HSE06 ΔSCF on r2SCAN geometries predicts that a Ga atom (neighbours O at 1.82, 1.85, 1.96 and 1.97 Å; nearest metal Ga at 3.14 Å; 3.32 Å from the defect) at an O vacancy (charge +2; the missing O was bonded to 3 Ga; nearest metals Ga at 1.6 Å, Ga at 2.5 Å, Ga at 2.7 Å, Ga at 3.2 Å and Ga at 3.3 Å) in amorphous Ga2O3 (remark: not checked against measurements; a learned potential made the glass; without the cell's charged background, about 0.2 eV higher per unit of positive charge) has a Ga 2p chemical shift in binding energy, referenced to the average of all Ga sites in the defect-free film of 0.66 eV.